Computed values

We ran GGA-PBEsol on a (0001) slab of Mn3Sn (P6_3/mmc, no. 194) (6.4 Å thick) and found that its mean distance to the nearest neighbour is 2.531 Å, its distance between the film's outermost nuclei is 4.736 Å and its shortest distance between two atoms is 2.476 Å.
When a sheet of TaAsCl (R3m) (3 layers) is calculated with PBE+D3(BJ), the mean distance to the nearest neighbour is 2.586 Å, the height between the outermost atoms is 17.76 Å and the mean spacing of the layers is 6.961 Å.
We ran GGA-PBE on a (0001) slab of TiW4 (R-3m, no. 166) (9.2 Å thick) and found that its mean distance to the nearest neighbour is 2.608 Å, its distance between the film's outermost nuclei is 7.723 Å and its shortest distance between two atoms is 2.499 Å.
When a (0001) film of technetium (thickness ≈ 9 Å, W substituted for the outermost Tc) is calculated with GGA-PBE, the mean distance to the nearest neighbour is 2.699 Å, the height between the outermost atoms is 6.797 Å and the distance from a replaced site to the nearest atom of the rest of the film is 2.827 Å.
When the (010) surface of YScIn2N4 (Cm) (5.0 Å film) is calculated with GGA-PBEsol, the mean distance to the nearest neighbour is 2.126 Å, the distance between the film's outermost nuclei is 3.385 Å and the shortest distance between two atoms is 2.026 Å.
When a (11-20) slab of FeCo3 (P-6m2, no. 187) (6.1 Å thick) is calculated with GGA-PBEsol, the mean distance to the nearest neighbour is 2.372 Å, the distance between the film's outermost nuclei is 4.938 Å and the shortest distance between two atoms is 2.355 Å.
We ran GGA-PBE on the (110) surface of GeSiO4 (C2221) (10.2 Å film) and found that its mean distance to the nearest neighbour is 1.678 Å and its shortest distance between two atoms is 1.641 Å.
When a (110) slab of RuNiAl2 (P4/mmm, no. 123) (10.5 Å thick) is calculated with GGA-PBEsol, the mean distance to the nearest neighbour is 2.487 Å, the distance between the film's outermost nuclei is 8.439 Å and the shortest distance between two atoms is 2.414 Å.
When a sheet of Sb2SeTe2 (Pm, no. 6) (1-layer) is calculated with PBE+D3(BJ), the mean distance to the nearest neighbour is 2.932 Å, the height between the outermost atoms is 7.335 Å, the lattice constant a is 4.161 Å and the lattice constant b is 7.199 Å.
When a (110) slab of Heusler ScCu2In (Fm-3m, no. 225) (4.5 Å thick) is calculated with GGA-PBEsol, the mean distance to the nearest neighbour is 2.660 Å, the distance between the film's outermost nuclei is 2.357 Å and the shortest distance between two atoms is 2.646 Å.
We ran GGA-PBEsol on a (010) slab of HfZrTiN3 (Imm2, no. 44) (4.4 Å thick) and found that its mean distance to the nearest neighbour is 2.149 Å, its distance between the film's outermost nuclei is 2.466 Å and its shortest distance between two atoms is 2.122 Å.
When a (100) slab of KIn2Ga2 (I4/mmm, no. 139) (11.5 Å thick) is calculated with GGA-PBEsol, the mean distance to the nearest neighbour is 2.846 Å, the distance between the film's outermost nuclei is 9.704 Å and the shortest distance between two atoms is 2.534 Å.
When the (10-10) surface of α-quartz SiO2 (P3121) (5.7 Å film) is calculated with GGA-PBEsol, the mean distance to the nearest neighbour is 1.588 Å, the distance between the film's outermost nuclei is 6.160 Å and the shortest distance between two atoms is 1.514 Å.
We ran GGA-PBEsol on a (010) slab of TiPdSi2 (P2_1/m, no. 11) (5.3 Å thick) and found that its mean distance to the nearest neighbour is 2.429 Å, its distance between the film's outermost nuclei is 3.979 Å and its shortest distance between two atoms is 2.370 Å.
We ran GGA-PBEsol on a (100) slab of hafnium oxide (Pca2_1, no. 29) (7.8 Å thick) and found that its mean distance to the nearest neighbour is 1.987 Å, its distance between the film's outermost nuclei is 7.281 Å and its shortest distance between two atoms is 1.956 Å.
When a (001) slab of cristobalite-type germanium dioxide (P4_12_12, no. 92) (7.2 Å thick) is calculated with GGA-PBEsol, the mean distance to the nearest neighbour is 1.714 Å, the distance between the film's outermost nuclei is 6.589 Å and the shortest distance between two atoms is 1.629 Å.